Crystal  Space group  Case  Method  Remark  ¹¹⁵In isotropic hyperfine constant [MHz]  b(¹¹⁵In) (A∥ = a + 2b) [MHz]
o-hafnium(IV) oxide  #29  In incorporated on the Hf sublattice, charge -2, spin 1/2, about C1 symmetry, nucleus: In with 5 O at 2.15 to 2.41 Å, part of the defect and with the most spin  r²SCAN on HSE06 geometries  this charge is never the stable one; the electron may be partly the host's own; the isotropic part lacks core polarization  12406  19.8
bixbyite diindium trioxide  -  Tc incorporated on the In sublattice, charge +3, spin 1/2, on the In site with 6 O at a mean 2.19 Å, about C2 symmetry, nucleus: In with 5 O at 2.12 to 2.18 Å, 3.49 Å from the atom with the most spin, mean of 2 alike  PBEsol on HSE06 geometries  the isotropic part lacks core polarization  44.4  1.17
zincblende indium monophosphide  -  Cd–C complex (Cd<sub>In</sub>–C<sub>P</sub>), charge -1, spin 1/2, about C3v symmetry, nucleus: In with 4 P at 2.55 to 2.57 Å, 6.57 Å from the atom with the most spin, mean of 3 alike  HSE06 hybrid DFT  the isotropic part lacks core polarization  9.71  3.33